[BEEF-vdW on rescaled rev-vdW-DF2 geometries] nitrogen interstitial in the subsurface region of Mo(100), least strongly bound atom of the N adlayer (5.0 nm⁻², 4 per cell), lowest-energy site at a depth of up to 2.15 Å, other adatoms remaining on the surface (remark: the same calculation in rev-vdW-DF2 missed its lab check on pure metals): ΔE vs. N(ads) = 2.37 eV